Calculated properties

Crystal; Symmetry; Case; Functional; Remark; Result
ScGa2BN4; Pm; -; r2SCAN0; -; calculated band gap 4.56 eV
ordered Sn1.5Si1.5N4; Pm; -1.2% biaxial strain in the (010) plane; GGA-PBEsol; -; "energy relative to the unstrained cell 4.052 meV/atom; mean in-plane stress, positive in tension -3.964 GPa"
Ti8C5; R-3m; +1.5% biaxial strain in the (0001) plane; GFN1-xTB (tight binding); -; "energy relative to the unstrained cell 5.845 meV/atom; mean in-plane stress, positive in tension 4.978 GPa"
SrTaTe3; P63/mmc; -; GGA-PBEsol; -; volume 30.1 Å³/atom
KLaSiS4; P21/m; +2.4% biaxial strain in the (001) plane; r²SCAN; -; volume 26.9 Å³/atom
ordered Mg0.25Zn0.75O; P3m1; +1.5% uniaxial strain along [0001]; GGA-PBEsol; without LO-TO splitting; top optical phonon 586 cm-1
AgBi2; Cmcm; -; GGA-PBE; doubtful; density of states at the Fermi level 0.427 states/eV per atom
ordered ZnS0.5Se0.5; P-4m2; +2.4% biaxial strain in the (110) plane; Stillinger-Weber (force field); -; "energy relative to the unstrained cell 9.108 meV/atom; mean in-plane stress, positive in tension 2.771 GPa"